Simulation summary

Crystal & Symmetry & Functional & Result \\
\hline
Tl3AgPu2Se6 & C2/m & r2SCAN+rVV10 & hull distance 40 meV/atom; crystal binding energy relative to isolated atoms 3.80 eV/atom; ρ$_{calc}$ 8.29 g cm⁻³; formation energy per atom including spin-orbit coupling -0.966 eV/atom \\
Ba$_4$La$_2$Cu$_6$O$_{13}$ & Fmmm & r2SCAN+U & ⟨V$_{Bader}$⟩(Ba) 23.2 Å3; ⟨V$_{Bader}$⟩(La) 17.1 Å3; ⟨V$_{Bader}$⟩(Cu) 12.2 Å3; ⟨V$_{Bader}$⟩(O) 12.9 Å3 \\
La$_3$Ge$_2$Si$_2$ & C2/m & DFT (r2SCAN) & volume-specific absorption cross-section σ$_{abs}$/V of a small sphere in H₂O (400–700 nm) 15 μm²/μm³; volume-specific absorption cross-section σ$_{abs}$/V of a small sphere in H₂O (700–1350 nm) 5.3 μm²/μm³ \\
K$_2$Y$_2$NpS$_6$ & C2/m & r2SCAN+rVV10 & CBM effective mass 4.40 m_e \\
Ba$_3$SrNi & Cc & r2SCAN+rVV10 & elastic stiffness C11 23.6 GPa; elastic stiffness C12 2.8 GPa; elastic stiffness C13 8.0 GPa; elastic stiffness C22 23.4 GPa; elastic stiffness C23 7.5 GPa; elastic stiffness C33 17.9 GPa \\
PuTcF$_7$ & P2$_1$ & DFT (r2SCAN) & atomic volume 15.6 Å^3/atom \\
Hf$_3$NbAl$_2$C$_2$ & P3m1 & DFT (r2SCAN) & elastic stiffness C11 312 GPa; elastic stiffness C12 68.5 GPa; elastic stiffness C13 88.6 GPa; elastic stiffness C33 275 GPa; elastic stiffness C44 122 GPa; elastic stiffness C14 -1.1 GPa \\
Zr2RhAu3 & P4mm & DFT (r2SCAN) & interband contribution to ε$_2$ at 0.5 eV 32; interband contribution to ε$_2$ at 0.75 eV 20; interband contribution to ε$_2$ at 1 eV 18; interband contribution to ε$_2$ at 1.25 eV 12; interband contribution to ε$_2$ at 1.5 eV 12; interband contribution to ε$_2$ at 2 eV 18 \\